Relaxed structures from a DFT study of these cases:
- the reaction Hf(acac)3* + F* + Hacac(g) → Hf(acac)4* + HF(g) at a top Hf atom (originally bonded to 6 F) on amorphous HfOF2
- the reaction Hf(acac)4* → Hf vacancy + Hf(acac)4(g) at a top Hf atom (originally bonded to 6 F) on amorphous HfOF2
- the reaction Hf* + 4 F* → Hf vacancy + HfF4(g) at a top Hf atom (originally bonded to 6 F) on amorphous HfOF2
- the reaction Hf* + 4 F* + 4 Hacac(g) → Hf vacancy + Hf(acac)4(g) + 4 HF(g) at a top Hf atom (originally bonded to 6 F) on amorphous HfOF2
- the reaction Hf(acac)3* + F* + Sn(acac)2(g) → Hf(acac)4* + SnF(acac)(g) at a top Hf atom (originally bonded to 6 F) on amorphous HfOF2
- the reaction Hf* + 4 F* + 4 Sn(acac)2(g) → Hf vacancy + Hf(acac)4(g) + 4 SnF(acac)(g) at a top Hf atom (originally bonded to 6 F) on amorphous HfOF2
- a top Hf atom (originally bonded to 6 F) carrying 3 acac (the surface has 3 F fewer) on amorphous HfOF2
- a top Hf atom (originally bonded to 6 F) carrying 4 acac (the surface has 4 F fewer) on amorphous HfOF2

They can include metastable forms and reference structures, such as a clean host or a free molecule. Learned potentials proposed many of the starting structures, and made any amorphous part.

A slab (C20F48H28Hf26O34), relaxed in r2SCAN+rVV10 with the first 36 atoms held:
156
Lattice="11.8 0 0 0 11.8 0 0 0 32.5" pbc="T T F"
F 8.302 3.018 6
F 3.425 2.494 6.614
F 1.346 1.052 7.099
F 0.21 4.776 7.08
F 6.943 0.965 7.198
F 10.165 1.207 7.404
F 5.303 10.45 7.397
O 11.278 10.572 7.471
O 2.032 9.123 7.688
Hf 8.49 2.426 7.787
F 11.496 7.227 7.981
Hf 2.991 1.745 8.289
F 5.58 5.36 8.307
F 3.144 11.524 8.331
F 10.253 3.521 8.374
Hf 11.736 0.439 8.486
Hf 0.27 9.194 8.462
Hf 3.799 9.376 8.499
O 4.122 7.472 8.623
O 7.626 3.801 8.783
Hf 11.379 5.32 8.775
F 4.939 1.356 8.904
F 7.758 10.149 8.856
Hf 6.371 11.631 8.862
F 3.465 3.66 9.016
F 1.748 5.72 8.99
F 9.46 5.774 9.131
O 8.056 1.02 9.328
O 1.35 1.747 9.431
Hf 3.831 5.732 9.371
F 10.28 8.85 9.618
Hf 7.201 5.455 9.745
O 7.505 7.398 9.68
O 0.691 10.729 9.743
O 5.174 10.18 9.813
O 10.751 1.074 10.111
F 11.784 4.186 10.338
F 2.782 9.291 10.307
Hf 8.43 8.885 10.48
F 11.435 6.589 10.561
O 5.387 5.456 10.722
F 6.318 0.161 10.911
F 9.166 10.899 11.043
Hf 8.958 1.107 11.132
Hf 0.372 2.325 11.107
F 3.119 6.289 11.2
F 3.465 11.59 11.214
O 2.215 3.238 11.346
F 7.311 2.481 11.371
F 9.971 2.827 11.574
F 8.017 5.083 11.553
F 4.842 8.101 11.677
O 0.519 8.78 11.829
O 7.05 9.53 11.807
Hf 1.569 10.464 11.752
Hf 5.034 10.28 11.888
O 1.01 0.673 12.081
O 9.227 8.121 12.179
Hf 11.186 7.319 12.47
Hf 4.82 6.18 12.569
F 4.401 2.328 12.733
F 7.879 0.69 12.933
O 3.232 9.889 12.92
F 10.307 0.745 12.983
F 6.042 4.227 13.019
O 0.403 2.973 13.099
O 10.094 5.467 13.074
O 6.68 6.741 13.147
F 5.437 0.15 13.168
Hf 6.378 2.06 13.194
Hf 2.587 3.197 13.17
O 0.75 5.988 13.372
O 3.484 4.929 13.501
Hf 7.473 8.589 13.549
F 8.123 3.152 13.689
Hf 8.09 5.26 13.722
O 0.629 10.71 13.714
O 5.637 9.392 13.891
Hf 0.226 0.92 14.006
O 3.904 7.25 14.087
Hf 11.332 4.506 14.314
F 11.25 8.254 14.31
F 2.213 1.501 14.366
F 8.659 7.118 14.55
Hf 3.811 9.14 14.726
Hf 2.258 6.219 14.786
F 8.228 9.969 14.805
F 1.654 4.061 14.937
F 6.042 2.111 15.054
F 11.149 2.498 15.169
O 1.881 8.195 15.219
F 9.527 4.596 15.284
F 6.961 5.063 15.274
Hf 0.561 9.716 15.446
F 2.569 10.59 15.564
F 0.172 5.737 15.81
F 0.302 0.088 15.866
F 10.378 9.914 15.851
O 9.103 0.29 16.462
F 2.945 5.751 16.522
O 7.345 8.32 16.511
O 4.492 8.8 16.649
H 4.419 0.267 16.698
H 9.609 3.153 16.932
H 8.881 6.295 16.937
O 6.721 11.061 16.863
Hf 8.598 10.054 16.969
C 8.721 1.241 17.233
C 7.001 7.304 17.22
C 6.445 0.42 17.324
H 4.84 1.839 17.431
H 7.516 5.255 17.393
C 5.005 0.764 17.471
H 10.719 1.921 17.534
C 7.988 6.223 17.547
O 0.662 9.837 17.532
C 9.704 2.303 17.609
C 4.595 7.918 17.577
C 7.418 1.337 17.714
C 5.728 7.145 17.78
O 9.792 8.41 17.769
H 2.49 7.941 17.946
H 2.455 0.171 17.969
H 3.108 10.35 18.053
H 7.113 2.25 18.207
H 11.267 6.424 18.246
H 4.67 0.389 18.44
O 9.907 10.863 18.425
H 5.612 6.304 18.452
C 3.415 7.738 18.484
C 1.019 10.574 18.518
C 2.433 11.043 18.547
H 9.492 2.657 18.62
H 8.256 6.299 18.604
H 3.387 6.733 18.897
C 10.019 8.002 18.943
O 7.644 9.662 18.868
C 11.192 7.088 19.109
H 0.298 7.701 19.116
H 3.498 8.454 19.308
C 10.571 11.158 19.444
C 0.169 11.025 19.525
H 2.77 11.272 19.559
C 8.04 9.081 19.932
H 11.149 6.516 20.035
C 9.215 8.339 20.048
H 8.794 0.137 20.345
H 0.642 11.497 20.377
C 9.842 11.794 20.601
H 10.291 0.959 20.845
H 6.181 8.7 20.87
H 9.457 7.906 21.009
C 7.116 9.213 21.108
H 6.872 10.266 21.263
H 9.926 11.161 21.488
H 7.535 8.79 22.019

A slab (C20F48H28Hf26O34), relaxed in r2SCAN+rVV10 with the first 36 atoms held:
156
Lattice="11.8 0 0 0 11.8 0 0 0 32.5" pbc="T T F"
F 8.302 3.018 6
F 3.425 2.494 6.614
F 1.346 1.052 7.099
F 0.21 4.776 7.08
F 6.943 0.965 7.198
F 10.165 1.207 7.404
F 5.303 10.45 7.397
O 11.278 10.572 7.471
O 2.032 9.123 7.688
Hf 8.49 2.426 7.787
F 11.496 7.227 7.981
Hf 2.991 1.745 8.289
F 5.58 5.36 8.307
F 3.144 11.524 8.331
F 10.253 3.521 8.374
Hf 11.736 0.439 8.486
Hf 0.27 9.194 8.462
Hf 3.799 9.376 8.499
O 4.122 7.472 8.623
O 7.626 3.801 8.783
Hf 11.379 5.32 8.775
F 4.939 1.356 8.904
F 7.758 10.149 8.856
Hf 6.371 11.631 8.862
F 3.465 3.66 9.016
F 1.748 5.72 8.99
F 9.46 5.774 9.131
O 8.056 1.02 9.328
O 1.35 1.747 9.431
Hf 3.831 5.732 9.371
F 10.28 8.85 9.618
Hf 7.201 5.455 9.745
O 7.505 7.398 9.68
O 0.691 10.729 9.743
O 5.174 10.18 9.813
O 10.751 1.074 10.111
F 0.059 4.186 10.328
F 2.783 9.288 10.304
Hf 8.433 8.889 10.45
F 11.444 6.605 10.547
O 5.399 5.433 10.716
F 6.34 0.145 10.909
F 9.186 10.883 10.989
Hf 8.927 1.085 11.134
Hf 0.321 2.314 11.158
F 3.162 6.347 11.183
F 3.457 11.622 11.204
F 9.846 2.849 11.442
F 7.264 2.468 11.455
O 2.13 3.121 11.621
F 8.017 5.081 11.553
F 4.897 8.143 11.67
Hf 1.6 10.492 11.72
O 7.072 9.56 11.766
O 0.529 8.808 11.86
Hf 5.095 10.336 11.879
O 0.912 0.628 12.051
F 4.74 2.494 12.062
O 9.243 8.103 12.127
Hf 11.173 7.35 12.42
Hf 4.946 6.244 12.533
F 7.836 0.679 12.919
O 3.306 9.915 12.905
F 10.227 0.598 12.974
O 10.09 5.529 13.06
O 6.784 6.787 13.133
F 5.361 0.265 13.16
O 11.705 2.805 13.161
Hf 3.093 3.035 13.215
F 6.144 4.334 13.153
Hf 6.402 2.112 13.287
O 0.747 6.036 13.298
O 3.603 4.947 13.382
Hf 7.586 8.69 13.523
O 0.799 10.71 13.696
F 8.133 3.186 13.764
Hf 8.133 5.318 13.76
O 5.724 9.476 13.889
Hf 0.136 0.856 13.986
O 4.051 7.241 14.104
Hf 11.387 4.503 14.197
F 2.144 1.476 14.276
F 8.786 10 14.273
F 11.145 8.319 14.366
F 4.742 2.498 14.488
F 1.741 3.977 14.573
Hf 2.343 6.153 14.615
F 8.691 7.187 14.614
Hf 3.873 9.147 14.665
O 1.968 8.126 15.041
F 6.876 1.428 15.227
F 9.674 4.537 15.26
Hf 0.645 9.566 15.332
F 7.142 5.193 15.429
O 11.486 2.351 15.65
F 0.386 5.643 15.735
F 2.557 10.461 15.702
F 11.535 11.512 15.696
F 2.988 5.588 16.346
H 9.62 8.586 16.449
O 4.769 8.929 16.538
H 2.164 2.669 16.633
H 9.773 10.369 16.559
O 7.25 10.763 16.552
C 7.783 9.619 16.699
H 5.461 6.056 16.817
C 7.081 8.404 16.752
C 0.083 2.285 16.892
C 5.714 8.154 16.909
C 9.256 9.494 16.929
H 1.224 4.091 17.02
H 7.707 7.548 16.966
O 9.183 0.722 17.23
Hf 7.029 0.939 17.218
C 1.332 3.03 17.242
F 0.326 9.423 17.241
H 8.37 5.38 17.263
O 7.959 2.887 17.402
O 5.492 2.382 17.491
C 5.337 6.86 17.551
H 9.924 4.794 17.803
C 11.307 1.556 17.921
H 3.811 4.388 17.879
H 4.3 6.877 17.872
O 5.347 11.614 17.892
C 10.142 0.772 18.047
H 9.455 9.386 17.998
C 8.884 4.933 18.113
H 2.962 10.354 18.201
H 1.582 2.908 18.291
C 4.608 2.486 18.406
C 8.278 3.596 18.39
H 6.006 6.633 18.382
C 4.353 0.082 18.646
H 0.111 1.545 18.82
C 4.196 3.874 18.762
C 4.027 1.381 19.033
H 8.862 5.58 18.989
H 5.088 4.418 19.082
C 3.517 10.719 19.071
H 10.828 10.899 19.132
O 7.263 1.024 19.275
C 10.1 11.703 19.28
H 4.159 9.901 19.401
H 9.115 11.274 19.433
H 3.452 3.896 19.556
H 3.221 1.539 19.735
C 8.107 3.179 19.737
H 2.808 10.987 19.852
C 7.635 1.936 20.109
H 10.406 0.463 20.165
H 8.398 3.866 20.519
C 7.522 1.547 21.549
H 8.109 0.642 21.725
H 6.481 1.295 21.764
H 7.854 2.335 22.22

A slab (C20F48H28Hf26O34), relaxed in r2SCAN+rVV10 with the first 36 atoms held:
156
Lattice="11.8 0 0 0 11.8 0 0 0 32.5" pbc="T T F"
F 8.302 3.018 6
F 3.425 2.494 6.614
F 1.346 1.052 7.099
F 0.21 4.776 7.08
F 6.943 0.965 7.198
F 10.165 1.207 7.404
F 5.303 10.45 7.397
O 11.278 10.572 7.471
O 2.032 9.123 7.688
Hf 8.49 2.426 7.787
F 11.496 7.227 7.981
Hf 2.991 1.745 8.289
F 5.58 5.36 8.307
F 3.144 11.524 8.331
F 10.253 3.521 8.374
Hf 11.736 0.439 8.486
Hf 0.27 9.194 8.462
Hf 3.799 9.376 8.499
O 4.122 7.472 8.623
O 7.626 3.801 8.783
Hf 11.379 5.32 8.775
F 4.939 1.356 8.904
F 7.758 10.149 8.856
Hf 6.371 11.631 8.862
F 3.465 3.66 9.016
F 1.748 5.72 8.99
F 9.46 5.774 9.131
O 8.056 1.02 9.328
O 1.35 1.747 9.431
Hf 3.831 5.732 9.371
F 10.28 8.85 9.618
Hf 7.201 5.455 9.745
O 7.505 7.398 9.68
O 0.691 10.729 9.743
O 5.174 10.18 9.813
O 10.751 1.074 10.111
F 0.034 4.169 10.33
F 2.786 9.285 10.298
Hf 8.427 8.903 10.449
F 11.455 6.609 10.523
O 5.4 5.427 10.716
F 6.346 0.147 10.902
F 9.17 10.891 10.961
Hf 8.924 1.103 11.135
Hf 0.306 2.288 11.178
F 3.175 6.365 11.181
F 3.464 11.627 11.207
F 7.316 2.482 11.428
F 9.906 2.851 11.458
O 2.072 3.128 11.615
F 8.011 5.157 11.56
F 4.945 8.136 11.664
Hf 1.639 10.476 11.72
O 0.54 8.828 11.815
O 7.1 9.583 11.802
Hf 5.109 10.352 11.885
O 0.88 0.564 12.032
F 4.746 2.547 12.035
O 9.252 8.19 12.181
Hf 11.195 7.38 12.39
Hf 4.943 6.233 12.53
F 10.222 0.536 12.919
F 7.847 0.677 12.912
O 3.34 9.869 12.879
O 10.091 5.597 13.032
F 5.374 0.289 13.142
Hf 3.101 3.009 13.18
F 6.162 4.411 13.187
O 0.789 6.049 13.246
O 6.78 6.852 13.18
Hf 6.442 2.156 13.317
O 11.676 2.73 13.281
O 3.589 4.941 13.356
F 8.258 3.303 13.585
Hf 7.586 8.688 13.552
Hf 8.147 5.358 13.771
O 0.859 10.638 13.785
O 5.746 9.488 13.9
Hf 0.134 0.721 13.97
F 2.212 1.385 14.094
Hf 11.424 4.558 14.08
O 4.019 7.227 14.073
F 11.179 8.256 14.281
F 4.704 2.544 14.454
F 1.742 3.917 14.579
Hf 2.37 6.113 14.634
F 8.667 7.232 14.675
Hf 3.905 9.117 14.671
F 8.508 9.937 14.911
F 6.947 1.842 15.126
O 1.947 8.07 15.149
F 9.805 4.506 15.252
F 10.8 11.065 15.331
H 4.829 0.06 15.427
Hf 0.598 9.507 15.421
F 7.272 5.114 15.471
F 2.658 10.476 15.514
F 0.447 5.578 15.696
O 0.226 1.473 15.873
F 3.079 5.501 16.325
C 4.796 0.345 16.475
O 9.364 1.029 16.514
H 4.694 1.433 16.504
O 4.927 8.852 16.514
O 7.027 11.369 16.479
O 10.429 9.011 16.683
H 7.975 3.458 16.767
Hf 9.033 10.803 16.829
C 0.194 2.176 16.944
H 1.994 3.322 16.9
H 10.97 6.404 17.011
H 3.929 11.708 16.97
C 9.521 2.109 17.181
F 1.086 9.957 17.247
C 6.051 11.77 17.171
H 9.286 6.728 17.32
H 2.161 1.691 17.533
C 1.511 2.568 17.528
C 10.797 2.6 17.508
C 8.319 2.862 17.621
H 3.126 7.15 17.648
O 7.866 9.146 17.588
C 10.292 6.876 17.725
C 4.812 8.429 17.715
C 10.562 8.331 17.808
H 7.502 2.194 17.883
H 2.738 8.842 17.948
C 3.447 8.046 18.187
O 10.717 11.143 18.159
H 10.852 3.379 18.257
H 8.549 3.547 18.436
H 1.406 2.969 18.534
C 6.1 0.127 18.572
C 5.864 8.325 18.63
C 7.211 8.709 18.591
H 10.392 6.386 18.693
O 8.401 11.486 18.769
C 10.963 8.952 18.966
C 11.222 10.345 18.99
H 5.198 0.436 19.082
C 7.272 0.007 19.287
H 3.424 7.838 19.255
H 1.087 11.51 19.527
H 5.556 7.946 19.594
H 8.572 7.649 19.839
H 11.204 8.351 19.832
C 7.954 8.548 19.895
H 8.625 9.389 20.048
C 0.308 10.94 20.036
H 11.527 11.644 20.637
H 7.272 8.445 20.736
H 0.763 10.188 20.676
C 7.312 0.31 20.755
H 7.998 1.144 20.923
H 6.331 0.563 21.152
H 7.715 11.252 21.297

A slab (C20F48H28Hf26O34), relaxed in r2SCAN+rVV10 with the first 36 atoms held:
156
Lattice="11.8 0 0 0 11.8 0 0 0 32.5" pbc="T T F"
F 8.302 3.018 6
F 3.425 2.494 6.614
F 1.346 1.052 7.099
F 0.21 4.776 7.08
F 6.943 0.965 7.198
F 10.165 1.207 7.404
F 5.303 10.45 7.397
O 11.278 10.572 7.471
O 2.032 9.123 7.688
Hf 8.49 2.426 7.787
F 11.496 7.227 7.981
Hf 2.991 1.745 8.289
F 5.58 5.36 8.307
F 3.144 11.524 8.331
F 10.253 3.521 8.374
Hf 11.736 0.439 8.486
Hf 0.27 9.194 8.462
Hf 3.799 9.376 8.499
O 4.122 7.472 8.623
O 7.626 3.801 8.783
Hf 11.379 5.32 8.775
F 4.939 1.356 8.904
F 7.758 10.149 8.856
Hf 6.371 11.631 8.862
F 3.465 3.66 9.016
F 1.748 5.72 8.99
F 9.46 5.774 9.131
O 8.056 1.02 9.328
O 1.35 1.747 9.431
Hf 3.831 5.732 9.371
F 10.28 8.85 9.618
Hf 7.201 5.455 9.745
O 7.505 7.398 9.68
O 0.691 10.729 9.743
O 5.174 10.18 9.813
O 10.751 1.074 10.111
F 0.035 4.17 10.331
F 2.785 9.284 10.298
Hf 8.427 8.903 10.449
F 11.453 6.609 10.524
O 5.4 5.427 10.716
F 6.346 0.146 10.902
F 9.169 10.891 10.961
Hf 8.924 1.103 11.135
Hf 0.306 2.289 11.178
F 3.175 6.365 11.182
F 3.465 11.627 11.207
F 7.315 2.482 11.428
F 9.905 2.852 11.458
O 2.072 3.129 11.615
F 8.011 5.157 11.56
F 4.946 8.135 11.665
Hf 1.639 10.477 11.719
O 0.54 8.829 11.817
O 7.1 9.583 11.803
Hf 5.109 10.351 11.884
O 0.881 0.565 12.032
F 4.745 2.546 12.035
O 9.252 8.191 12.182
Hf 11.195 7.381 12.391
Hf 4.943 6.232 12.531
F 10.222 0.537 12.916
F 7.847 0.676 12.912
O 3.341 9.868 12.878
O 10.091 5.598 13.034
F 5.373 0.289 13.143
Hf 3.1 3.009 13.18
F 6.161 4.411 13.186
O 0.788 6.051 13.248
O 6.78 6.852 13.18
Hf 6.441 2.155 13.317
O 11.675 2.731 13.281
O 3.589 4.94 13.357
F 8.257 3.302 13.585
Hf 7.587 8.688 13.552
Hf 8.147 5.358 13.771
O 0.861 10.639 13.784
O 5.747 9.489 13.9
Hf 0.133 0.721 13.969
F 2.21 1.387 14.097
Hf 11.423 4.558 14.082
O 4.02 7.226 14.074
F 11.176 8.258 14.284
F 4.704 2.545 14.454
F 1.741 3.917 14.58
Hf 2.37 6.113 14.634
F 8.666 7.23 14.677
Hf 3.905 9.116 14.668
F 8.509 9.934 14.915
F 6.947 1.838 15.125
O 1.947 8.07 15.149
F 9.805 4.504 15.254
F 10.8 11.065 15.327
H 4.83 0.064 15.428
Hf 0.599 9.509 15.419
F 7.271 5.112 15.47
F 2.66 10.476 15.513
F 0.447 5.578 15.698
O 0.223 1.467 15.874
F 3.078 5.501 16.326
C 4.796 0.349 16.476
O 9.358 1.027 16.518
H 4.694 1.436 16.507
O 4.928 8.853 16.513
O 7.026 11.366 16.481
O 10.438 9.021 16.697
H 7.955 3.433 16.756
Hf 9.032 10.801 16.833
C 0.192 2.171 16.945
H 1.994 3.314 16.903
H 11.015 6.427 17.038
H 3.93 11.71 16.97
C 9.519 2.109 17.181
F 1.088 9.962 17.244
C 6.051 11.773 17.173
H 9.326 6.727 17.344
H 2.159 1.68 17.532
C 1.51 2.559 17.529
C 10.796 2.599 17.507
C 8.319 2.865 17.62
O 7.867 9.138 17.586
C 10.33 6.891 17.75
H 3.134 7.14 17.659
C 4.812 8.431 17.714
C 10.578 8.351 17.827
H 7.512 2.197 17.915
H 2.734 8.834 17.927
C 3.446 8.047 18.185
O 10.72 11.167 18.16
H 10.852 3.38 18.253
H 8.555 3.575 18.412
H 1.407 2.956 18.537
C 6.101 0.134 18.572
C 5.864 8.323 18.629
C 7.212 8.7 18.588
H 10.436 6.407 18.72
O 8.397 11.471 18.774
C 10.967 8.982 18.984
C 11.22 10.378 19.001
H 5.201 0.453 19.08
C 7.27 0 19.291
H 3.418 7.858 19.256
H 5.554 7.942 19.592
H 1.325 11.026 19.582
H 8.583 7.636 19.824
H 11.203 8.387 19.855
C 7.956 8.529 19.89
C 0.329 10.965 20.031
H 8.62 9.374 20.054
H 0.005 0.174 20.282
H 7.276 8.41 20.73
C 7.309 0.292 20.761
H 8.022 1.1 20.942
H 0.394 10.344 20.922
H 6.333 0.575 21.151
H 7.676 11.216 21.3

A slab (C20F48H28Hf26O34), relaxed in r2SCAN+rVV10 with the first 36 atoms held:
156
Lattice="11.8 0 0 0 11.8 0 0 0 32.5" pbc="T T F"
F 8.302 3.018 6
F 3.425 2.494 6.614
F 1.346 1.052 7.099
F 0.21 4.776 7.08
F 6.943 0.965 7.198
F 10.165 1.207 7.404
F 5.303 10.45 7.397
O 11.278 10.572 7.471
O 2.032 9.123 7.688
Hf 8.49 2.426 7.787
F 11.496 7.227 7.981
Hf 2.991 1.745 8.289
F 5.58 5.36 8.307
F 3.144 11.524 8.331
F 10.253 3.521 8.374
Hf 11.736 0.439 8.486
Hf 0.27 9.194 8.462
Hf 3.799 9.376 8.499
O 4.122 7.472 8.623
O 7.626 3.801 8.783
Hf 11.379 5.32 8.775
F 4.939 1.356 8.904
F 7.758 10.149 8.856
Hf 6.371 11.631 8.862
F 3.465 3.66 9.016
F 1.748 5.72 8.99
F 9.46 5.774 9.131
O 8.056 1.02 9.328
O 1.35 1.747 9.431
Hf 3.831 5.732 9.371
F 10.28 8.85 9.618
Hf 7.201 5.455 9.745
O 7.505 7.398 9.68
O 0.691 10.729 9.743
O 5.174 10.18 9.813
O 10.751 1.074 10.111
F 0.039 4.175 10.332
F 2.794 9.277 10.301
F 11.473 6.609 10.509
Hf 8.424 8.899 10.474
O 5.406 5.444 10.727
F 6.361 0.129 10.91
F 9.149 10.893 10.974
Hf 8.918 1.108 11.134
Hf 0.309 2.297 11.162
F 3.174 6.35 11.189
F 3.471 11.628 11.186
F 7.299 2.482 11.407
F 9.909 2.854 11.45
O 2.077 3.144 11.613
F 8.019 5.141 11.551
F 4.917 8.139 11.69
Hf 1.643 10.471 11.703
O 0.555 8.813 11.782
O 7.09 9.547 11.849
Hf 5.11 10.349 11.895
O 0.901 0.573 12.015
F 4.73 2.542 12.034
O 9.268 8.17 12.168
Hf 11.2 7.381 12.368
Hf 4.946 6.244 12.548
F 10.231 0.553 12.913
F 7.847 0.698 12.912
O 10.139 5.542 12.945
O 3.329 9.917 12.893
F 5.376 0.283 13.153
Hf 3.094 3.019 13.184
F 6.169 4.382 13.17
O 6.782 6.833 13.218
Hf 6.43 2.158 13.302
O 11.709 2.731 13.261
O 0.815 6.07 13.263
O 3.603 4.948 13.388
F 8.277 3.267 13.549
Hf 7.57 8.691 13.625
Hf 8.193 5.322 13.707
O 0.829 10.614 13.739
Hf 0.156 0.723 13.927
O 5.719 9.474 13.928
F 2.211 1.384 14.107
Hf 11.45 4.563 14.053
O 4.049 7.232 14.136
F 11.21 8.284 14.263
F 8.68 10.282 14.422
F 4.681 2.516 14.455
F 8.808 7.159 14.54
F 1.761 3.923 14.611
Hf 2.385 6.116 14.664
Hf 3.859 9.143 14.695
F 6.92 1.878 15.122
O 1.939 8.081 15.128
F 9.81 4.508 15.196
F 10.862 11.053 15.32
F 7.323 5.046 15.416
Hf 0.616 9.511 15.407
F 2.498 10.533 15.548
H 4.726 0.25 15.602
F 0.415 5.579 15.695
O 0.143 1.518 15.833
H 5.888 6.933 16.139
O 7.682 8.838 16.119
O 9.23 1.004 16.346
F 3.024 5.596 16.412
O 7.017 11.344 16.376
F 4.543 9.224 16.532
Hf 9.003 10.723 16.469
O 10.335 8.936 16.589
C 4.84 0.387 16.676
H 4.998 1.462 16.817
H 7.71 3.312 16.839
C 0.043 2.236 16.884
C 7.682 7.81 16.893
C 9.361 2.039 17.08
H 1.558 3.723 17.086
C 6.406 7.075 17.087
H 3.939 0.076 17.201
H 2.133 2.066 17.237
C 6.043 11.472 17.172
H 0.355 7.207 17.289
C 10.107 7.88 17.312
C 10.608 2.588 17.423
O 0.965 9.777 17.407
C 1.314 2.736 17.495
C 8.129 2.677 17.629
H 6.559 6.107 17.554
C 8.838 7.381 17.557
H 5.749 7.706 17.695
H 7.376 1.928 17.871
C 11.284 7.21 17.94
O 10.581 11.221 17.867
H 10.611 3.36 18.182
H 11.052 6.182 18.21
H 8.763 6.493 18.168
H 3.374 9.664 18.347
O 8.326 10.252 18.387
H 8.35 3.299 18.496
C 6.095 11.001 18.502
H 1.225 2.837 18.577
C 1.312 10.121 18.584
H 11.545 7.77 18.844
C 7.203 10.362 19.015
C 11.058 11.424 19.009
C 2.583 9.515 19.087
H 5.208 11.086 19.112
H 2.447 8.431 19.159
C 0.536 10.955 19.383
H 9.268 0.63 19.639
C 10.253 0.386 20.029
H 2.872 9.907 20.061
H 10.773 1.31 20.292
H 7.391 8.669 20.268
C 7.184 9.737 20.373
H 0.895 11.19 20.376
H 6.23 9.875 20.878
H 10.153 11.599 20.944
H 7.987 10.156 20.983

A slab (C20F48H28Hf26O34), relaxed in r2SCAN+rVV10 with the first 36 atoms held:
156
Lattice="11.8 0 0 0 11.8 0 0 0 32.5" pbc="T T F"
F 8.302 3.018 6
F 3.425 2.494 6.614
F 1.346 1.052 7.099
F 0.21 4.776 7.08
F 6.943 0.965 7.198
F 10.165 1.207 7.404
F 5.303 10.45 7.397
O 11.278 10.572 7.471
O 2.032 9.123 7.688
Hf 8.49 2.426 7.787
F 11.496 7.227 7.981
Hf 2.991 1.745 8.289
F 5.58 5.36 8.307
F 3.144 11.524 8.331
F 10.253 3.521 8.374
Hf 11.736 0.439 8.486
Hf 0.27 9.194 8.462
Hf 3.799 9.376 8.499
O 4.122 7.472 8.623
O 7.626 3.801 8.783
Hf 11.379 5.32 8.775
F 4.939 1.356 8.904
F 7.758 10.149 8.856
Hf 6.371 11.631 8.862
F 3.465 3.66 9.016
F 1.748 5.72 8.99
F 9.46 5.774 9.131
O 8.056 1.02 9.328
O 1.35 1.747 9.431
Hf 3.831 5.732 9.371
F 10.28 8.85 9.618
Hf 7.201 5.455 9.745
O 7.505 7.398 9.68
O 0.691 10.729 9.743
O 5.174 10.18 9.813
O 10.751 1.074 10.111
F 0.051 4.17 10.32
F 2.786 9.295 10.309
Hf 8.431 8.9 10.443
F 11.428 6.584 10.536
O 5.397 5.437 10.717
F 6.324 0.157 10.904
F 9.182 10.897 11.012
Hf 8.924 1.109 11.137
Hf 0.337 2.304 11.16
F 3.156 6.358 11.178
F 3.444 11.622 11.201
F 7.309 2.488 11.434
F 9.899 2.843 11.471
O 2.142 3.121 11.567
F 8.007 5.159 11.563
F 4.872 8.152 11.668
Hf 1.57 10.469 11.718
O 0.521 8.784 11.797
O 7.063 9.582 11.755
Hf 5.063 10.372 11.882
O 0.926 0.608 12.077
F 4.743 2.554 12.058
O 9.233 8.181 12.173
Hf 11.178 7.337 12.414
Hf 4.918 6.246 12.524
F 7.854 0.689 12.907
O 3.261 9.94 12.928
F 10.256 0.598 13.09
O 10.077 5.562 13.077
F 5.362 0.297 13.157
O 11.784 2.803 13.165
Hf 3.082 3.049 13.183
F 6.15 4.407 13.195
O 6.751 6.846 13.157
Hf 6.434 2.161 13.323
O 0.754 5.989 13.269
O 3.568 4.966 13.36
Hf 7.517 8.693 13.493
F 8.239 3.306 13.615
O 0.687 10.635 13.704
Hf 8.13 5.363 13.788
O 5.659 9.477 13.829
Hf 0.212 0.844 14.022
O 4.041 7.223 14.114
F 2.222 1.441 14.245
Hf 11.39 4.503 14.167
F 11.206 8.194 14.306
F 4.692 2.569 14.457
F 1.774 3.96 14.638
Hf 2.327 6.147 14.628
F 8.651 7.287 14.628
Hf 3.826 9.108 14.655
F 8.154 10.185 14.743
O 1.922 8.127 14.957
F 6.925 1.818 15.141
F 9.714 4.572 15.3
Hf 0.548 9.577 15.377
H 4.5 0.286 15.513
F 7.216 5.198 15.484
O 11.5 2.327 15.576
F 0.391 5.613 15.732
F 10.32 10.028 15.684
F 2.533 10.305 15.837
F 0.389 11.671 15.913
F 2.979 5.715 16.411
O 4.98 8.838 16.448
O 6.685 11.33 16.535
C 4.551 0.519 16.576
O 9.189 0.762 16.597
H 4.797 1.584 16.62
Hf 8.615 10.568 16.783
C 11.561 2.513 16.854
O 7.893 8.649 16.87
H 1.841 2.245 17.047
H 3.592 0.343 17.057
H 1.359 3.926 17.065
H 9.112 6.369 17.07
C 5.656 11.575 17.23
H 7.321 2.547 17.316
O 0.281 8.658 17.252
C 9.242 1.76 17.393
C 1.077 2.932 17.42
C 7.489 7.628 17.534
C 5.013 8.091 17.475
H 2.89 7.981 17.592
C 10.437 2.44 17.664
C 6.166 7.416 17.912
C 8.557 6.678 17.96
C 7.991 2.166 18.095
H 1.397 6.497 18.119
O 10.238 10.518 18.144
H 11.497 6.148 18.205
C 3.748 7.951 18.26
C 0.111 8.193 18.421
H 1.068 2.922 18.509
H 8.155 5.795 18.451
H 7.496 1.313 18.562
H 10.478 2.982 18.602
H 5.999 6.605 18.609
H 9.25 7.202 18.626
C 5.556 11.206 18.586
C 0.485 6.763 18.651
H 8.172 2.947 18.83
O 7.801 10.518 18.766
H 3.726 7.042 18.857
H 3.682 8.819 18.927
H 4.619 11.363 19.1
C 10.684 10.165 19.278
C 6.625 10.653 19.267
C 11.386 8.969 19.467
H 0.56 6.525 19.712
H 10.974 0.218 20.231
C 10.431 11.089 20.428
H 11.525 8.614 20.48
H 9.37 11.339 20.458
C 6.482 10.205 20.691
H 6.793 9.161 20.765
H 5.462 10.309 21.054
H 7.151 10.787 21.33
H 10.759 10.678 21.381
